First-principles data

Calculations on Tc3Ru (P6_3/mmc) with r²SCAN yield an average imaginary part of the interband relative permittivity (800–2500 nm) of 51.
Calculations on NiPdAuIn (Pmmm) with r²SCAN yield an average imaginary part of the interband relative permittivity (800–2500 nm) of 53.
Calculations on Sc3Zn4Ga4 (Immm) with r²SCAN yield an average imaginary part of the interband relative permittivity (800–2500 nm) of 29.
With r²SCAN, we obtain for Hf2Rh3In (P-3m1) an average imaginary part of the interband relative permittivity (800–2500 nm) of 24.
Calculations on CaNi6Sb4 (P-6m2) with r²SCAN yield an average imaginary part of the interband relative permittivity (800–2500 nm) of 34.
With r²SCAN, we obtain for TiNbP (Pnma) an average imaginary part of the interband relative permittivity (800–2500 nm) of 48.
With r2SCAN+rVV10, we obtain for BaPtBi2 (Cmmm) an average imaginary part of the interband relative permittivity (800–2500 nm) of 24.
Calculations on HfZn2Si (P4/mmm) with r²SCAN yield an average imaginary part of the interband relative permittivity (800–2500 nm) of 16.